Calculated properties

According to LC-ωPBE-D3(BJ)/SMD//B3LYP-D4, the aqueous cleavage of the Si-O bond of Si(OSiH3)(OH)2-OSiH3 (a cluster model of SiO2) by water (6 further explicit waters, in pure water, an alternative to the lowest path found, associative path) (remark: this method missed its lab check) has a Δ‡G at 25 °C (greatest increase from the reactants or any preceding local minimum) of 76.0 kJ mol⁻¹. According to r²SCAN+rVV10, the etch step *WF5 + *F → WF6(g) (the W is an adatom, and takes F from the terrace) on F-covered W(110) (3.5 F atoms per nm² on the terrace) (1.13 nm² surface cell) (remark: not checked against measurements) has a reaction energy including product desorption of 3.90 eV, a reaction energy to the adsorbed product in its lowest form found of 1.58 eV and an E_des (from the most stable adsorbed form found) of 2.32 eV. According to r²SCAN on HSE06 geometries, the N_{O}–Sc_{Zr} complex in monoclinic zirconium oxide (space group P21/c) (charge -1, spin 1/2, on the O site with 4 Zr at a mean 2.21 Å, about C1 symmetry, nucleus: Zr with 6 O at 2.09 to 2.25 Å and 1 N at 2.21 Å, 2.21 Å from the atom with the most spin) (remark: this charge is never the stable one; the isotropic part lacks core polarization; in a test radical the isotropic part was over 25% off the all-electron value) has an anisotropic component (A∥ − A_iso)/2 of the ⁹¹Zr hyperfine tensor of 0.76 MHz. At the LAK on r²SCAN geometries level, a Zn atom (bonded to 4 O at 1.92 to 2.12 Å) in amorphous indium gallium zinc oxide with an atomic ratio of In:Ga:Zn = 5:1:6 (non-defective cell, melt-quench realization 6) (remark: such values missed their lab check; a learned potential made the glass) shows a C_Q(⁶⁷Zn) of 41.0 MHz. At the rev-vdW-DF2//r²SCAN+rVV10 level, the ligand transfer O* + POCl3 → O-POCl2* + Cl*, which hands Cl to a top Si atom (originally bonded to 4 O) on amorphous SiO2 with 1.4 free OH per nm² (1.45 nm² surface cell) (remark: not checked against measurements; a lower path may exist; one patch of a glass that a learned potential made; the site is in a strained three-membered ring; the surface is metastable, as it has a lower form) shows a ΔE‡ relative to the adsorbed state of 2.18 eV, an apparent activation barrier relative to the separated reactants of 1.45 eV, a transition-state energy relative to the final state, ETS − EFS of 3.12 eV and an effective activation energy Ea,eff (largest uphill climb from any state to a later one) of 2.18 eV. At the HISS level, N_{O} in rutile stannic oxide (total spin moment of 2 μB in the +1 charge state and 1 μB in the 0 charge state) (remark: one charge is never the lowest (negative U)) shows a configuration coordinate displacement ΔQ for the +1/0 transition of 3.39 amu^½ Å and a maximum ionic displacement between the +1 and 0 charge states of 0.22 angstrom. At the PBE0-D3(BJ)/SMD//B3LYP-D4 level, aqueous-phase rupture of the Si–O linkage in Si(OH)F2-OSi(OH)3, a cluster mimicking SiO2, by a pair of HF molecules (reactants plus 3 explicit H2O, preformed etchant complex conc. 1 M, associative mechanism) (remark: this method missed its lab check; in ωB97M-V/SMD it lies below a neighboring minimum, so is no barrier from that side) shows a ΔG‡ of TS4 (H transfer) measured from the separated reactants at 25 °C of 3.4 kJ mol⁻¹. According to RPBE//rev-vdW-DF2, the reaction hfac* + O* → CF3C(O)CC(CF3)O* + OH* on Ir(100) (hfac: hexafluoroacetylacetonate) (remark: not checked against measurements) has a reaction energy with each species adsorbed separately of -0.11 eV.